Computed values

Formula; Case; Functional; Remark; Result
reaction Ru(CH3)Cp(CO)2* → Ru(cyclo[CCHCHCHCH])(CH3)(CO)2* + H* on Ru(0001) precovered with 6.3 CH3 per nm²; supercell area of 1.59 nm²; harmonic transition-state theory on optB88-vdW//rev-vdW-DF2; "the same calculation in rev-vdW-DF2 missed its lab check on clean surfaces' barriers; the layer rearranges into a higher form than its reference, and a lower one may exist; the search may have missed a lower arrangement of the layer; any barrier to entering the layer is left out; may be too fast, as any rise to the separated fragments isn't counted"; log₁₀ of the reaction probability per gas-surface collision at 300 °C, without blocking by the layer -0.1
the reaction IrH(PF3)4* → Ir(PF3)4* + H* on Ir(111) precovered with 5.6 CO per nm²; 1.61 nm² cell; harmonic transition-state theory on rev-vdW-DF2; "this method missed its lab check on clean surfaces' barriers; the barrier may be too high, as the path starts above the reactants' lowest state; may be too fast, as any rise to the separated fragments isn't counted"; log₁₀ of the reaction probability per gas-surface collision at 300 °C, without blocking by the layer -11.7
conversion of adsorbed 1,3-cyclohexadiene into cyclo[CH₂CHCHCHCHCH]* and H* on Rh(111) precovered with 6.0 Cl/nm²; 1.01 nm² cell, chd: 1,3-cyclohexadiene; harmonic transition-state theory on optB88-vdW//rev-vdW-DF2; "the same calculation in rev-vdW-DF2 missed its lab check on clean surfaces' barriers; the layer rearranges into a higher form than its reference, and a lower one may exist; any barrier to entering the layer is left out; may be too fast, as any rise to the separated fragments isn't counted"; log₁₀ of the reaction probability per gas-surface collision at 300 °C, without blocking by the layer 0.0
the reaction BI3* → BI2* + I* on Mo(321); -; harmonic transition-state theory on r2SCAN+rVV10//rev-vdW-DF2; "the same calculation in rev-vdW-DF2 missed its lab check on barriers; the saddle is mainly another motion than the bond's breaking; a reactant or product has no intact minimum; further bonds break past the saddle"; log10 of the probability of reaction per surface impingement from the gas at 300 °C 0.0